Computed values

[r2SCAN+rVV10] β-Si3N4(0001) with 6.0 NH2 and 6.0 NH per nm², band of the wag of NH2 bonded to Hf and Si (the lower in wavenumber of 2 such; one mode per cell) at the reacting site before the step N-HfCl(NH2)2* + NH3 → N-Hf(NH2)3* + HCl (earlier: HfCl4 binds at N-H and loses Cl as HCl, then NH3 replaces the grafted group's Cl with NH2, releasing HCl (twice)), 1.5 nm² cell (remark: such values missed their lab check in r2SCAN+rVV10): harm. freq. = 834 cm⁻¹, harmonic wavenumber after deuteration (H → D) = 655 cm⁻¹
[GGA-PBEsol] hydroxylated (1̄11) surface of monoclinic ZrO₂ with 4.5 bridging OH groups per nm², band of the Hf-O stretch of OH bonded to Hf and Zr (mixed with the bend of OH bonded to Hf and Zr; Hf-O stretch of O bonded to Hf and two Zr; one mode per cell) at the reacting site after the step O-H* + HfCl4 → O-HfCl3* + HCl, simulation cell of 1.3 nm² (remark: not checked against measurements; the product may have lower forms; less sure, as it couples to atoms that were held): infrared intensity I_⊥ (per cell, field perpendicular to the surface plane) = 0.0 km/mol
[rev-vdW-DF2] TaCl adsorbed on Cl-precovered (5.2 nm⁻²) Si-terminated TaSi₂(101̄2), A = 1.53 nm² (remark: the layer rearranges into a higher form than its reference, and a lower one may exist): total net Bader charge summed over the adsorbate atoms = 0.57 e, ΔΦ_ads = 0.29 eV, ω_max of the adsorbate (harmonic) = 365 cm⁻¹
[r²SCAN] zinc blende GaN with Mg on 6.25% of the cation sites and W on 2.08% of the cation sites, stress-free, one quasi-random Ga44Mg3WN48 cell (remark: not checked against measurements): lattice parameter a = 4.518 angstrom
[r²SCAN] O-site F dopant in amorphous InGaZnO (In/Ga/Zn = 3/2/1), first shell of the O site before the defect is introduced: Ga at 2.00 Å, In at 2.15, 2.17 and 2.23 Å (remark: a learned potential made the glass; not checked against measurements; one site in one model): Fermi level, counted upwards from the conduction band minimum, at which the ion takes two electrons and parts into a neutral O vacancy and a distant ion (charge +1) = 1.05 eV
[optB88-vdW//rev-vdW-DF2] adsorbed SiH₃CH₃ on the Si-terminated CoSi₂(111) slab with a preadsorbed iPr-dad coverage of 0.7 nm⁻², 1.49 nm² cell, iPr-dad: 1,4-diisopropyl-1,4-diazabutadiene (remark: the same calculation in rev-vdW-DF2 missed its lab check on clean surfaces): ΔE_ads (negative for stable adsorption) = -0.47 eV
[HSE06 on r2SCAN geometries] amorphous phase of In-Ga-Zn-O with 3:1:1 cation stoichiometry, O atom (bonded to 2 In and 2 Zn at 2.05 to 2.17 Å), non-defective cell, melt-quench realization 7 (remark: such values missed their lab check; a learned potential made the glass): ¹⁷O NMR quadrupolar coupling parameter C_Q = 2.35 MHz
[PBEsol on r2SCAN+rVV10 geometries] free-standing (101) slab of tetragonal (P42/nmc) ZrO₂ with 6 cation layers, indexed on a 3.6 × 3.6 × 5.2 Å cell, with 2 H2O taken up on each face, doped with 2 Y for Zr and 1 O vacancy per 45 Å² cell, dopants in the second cation layer (remark: not checked against measurements; includes a lasting rearrangement of the host): dopant solution energy (bixbyite Y₂O₃ consumed, monoclinic ZrO₂ formed) = -0.382 eV per Y
[PBEsol on HSE06 geometries] gallium arsenide (GaAs), Co interstitial, charge +1, spin 1, about Td symmetry, nucleus: Co with 4 Ga at 2.57 Å and 6 As at 2.83 Å, part of the defect and with the most spin (remark: transition-metal guests' couplings missed their lab check; the orbital term is left out, and may be large): ⁵⁹Co isotropic hyperfine parameter a = -107 MHz, axial part (A_∥ − A_iso)/2 of the ⁵⁹Co hyperfine coupling = 0.00 MHz
[r2SCAN+rVV10] polar orthorhombic (Pca21) ZrO2 with Sr on 6.25% of the cation sites and compensating vacancies on 3.12% of the O sites, (111) film at -2% biaxial strain, one quasi-random Zr30Sr2O62 cell, lowest unconstrained path found for polarization reversal in 32 formula units: transition-state cell volume normalized per cation site = 33.99 Å^3, calculated energy band gap (at the transition state) = 3.94 eV
[r²SCAN] iridium (Ir) [Fm3̄m, #225], vacancy-mediated migration of Rh, substituting for Ir, as a complex with a vacant Ir site: rhodium Bader net charge in the minimum-energy state = 0.13 e, local magnetic moment on Rh in the most stable configuration = 0 μ_B, relaxation volume Ω_rel of the lowest-energy state = -5.8 Å^3, nearest rhodium-iridium separation in the lowest-energy state = 2.71 angstrom
[r2SCAN-D4//ωB97X-D3(BJ)] gas-phase reaction of IrCl(CO)₂ with CH₃OH giving the oxidative-addition product IrH(CH₃O)Cl(CO)₂ (remark: the same calculation in ωB97M-V missed its lab check on transition metals' reaction enthalpies): ΔH of reaction at 298 K = -49.5 kJ mol⁻¹